| Crystal | System | Method | Remark | Result |
|---|---|---|---|---|
| low-density a-InGaZnO₄ model with ρ = 5.53 g·cm⁻³ | Ga atom (bonded to 5 O at 1.88 to 2.00 Å), defect-free, melt-quenched sample 4 | HSE06 on r2SCAN geometries | such values missed their lab check; a learned potential made the glass; the sign means little, as η is near 1 | ⁷¹Ga quadrupolar coupling constant C_Q 6.5 MHz |
| organosilicate glass (SiCOH) with CH2 as a quarter of its bridges (modelled as Si32C16O48H32) | reaction Si-O + HCl → Si-Cl + H-O of one molecule with one Si-O bond, at one 1.63 Å bond picked for a low product, with the attacked Si bonded to 3 O and 1 C, and the leaving O to 2 Si at an angle of 148° to the bond | r2SCAN+rVV10 | the glass is a bond-switching model; rough, as the saddle's unstable mode wasn't resolved | zero-point energy correction to the transition-state energy relative to the free gas and the empty glass 0.12 eV |